Calculated properties

r²SCAN+D4 run on AlCd2O4 (space group I4/mmm) (remark: doubtful: it includes the strain energy of another functional's geometry) finished: formation energy = -1.74 eV/atom
HSE06 run on delta-MoN (space group P63mc) finished: formation energy = -0.40 eV/atom; vs experiment: MoN (phase not stated): formation enthalpy = -17 kcal/mol, or -0.369 eV/atom
PBEsol run on O8SiSn2Zn2 (space group C2/m) finished: formation energy = -1.75 eV/atom
SOGGA11 run on Cr7Ge (space group I4/mmm) (remark: doubtful: it includes the strain energy of another functional's geometry) finished: formation energy = 0.04 eV/atom
RPA@r²SCAN run on CN4Ta3V2 (space group P3m1) finished: formation energy = -1.00 eV/atom
PBEsol run on AsPtTb (space group F-43m) finished: formation energy = -1.08 eV/atom
r2SCAN run on As3B2In2P (space group Fmm2) finished: formation energy = 0.06 eV/atom
revTPSS run on Pd7Ta (space group Fm-3m) (remark: doubtful: it includes the strain energy of another functional's geometry) finished: formation energy = -0.26 eV/atom
PET-OMat-S (machine-learned potential) run on CN3NbZr3 (space group Amm2) finished: formation energy = -1.43 eV/atom
SevenNet-0+D3(BJ) (machine-learned potential) run on Ba2F2MgSe2 (space group P-4m2) finished: formation energy = -2.64 eV/atom
HSE06 run on In5AlN4P2 (space group R3) (remark: doubtful: it includes the strain energy of another functional's geometry) finished: formation energy = -0.06 eV/atom
r2SCAN run on CGe4Si4Sn (space group I-4m2) finished: formation energy = 0.28 eV/atom
PBEsol run on N5OV6 (space group I4/mmm) finished: formation energy = -0.95 eV/atom
PBEsol run on Al5C3N (space group P6_3mc) finished: formation energy = -0.38 eV/atom
rev-vdW-DF2 run on AlBNSb (space group P3m1) finished: formation energy = -0.10 eV/atom
PBEsol run on InMg2NaSe4 (space group Aem2) finished: formation energy = -0.95 eV/atom
PET-OMat-S (machine-learned potential) run on CoAg5Al (space group I4mm) finished: formation energy = 0.12 eV/atom
r2SCAN run on PbGeSeO6 (space group P312) finished: formation energy = -1.24 eV/atom
AM05 run on TlZr5 (space group Amm2) (remark: doubtful: it includes the strain energy of another functional's geometry) finished: formation energy = -0.02 eV/atom
SevenNet-0 (machine-learned potential) run on Rh2AgGe (space group Fm-3m) finished: formation energy = -0.14 eV/atom
r2SCAN run on Ge3HfRu4 (space group Pmmm) finished: formation energy = -0.41 eV/atom
rev-vdW-DF2 run on S2Se4TiW2 (space group P3m1) finished: formation energy = -0.80 eV/atom
HSE06 run on RuPdPt6Ge4 (space group Pm) (remark: doubtful: it includes the strain energy of another functional's geometry) finished: formation energy = -0.51 eV/atom
MACE-MPA-0 (machine-learned potential) run on La2Nb2O9Pb (space group I4/mmm) finished: formation energy = -2.87 eV/atom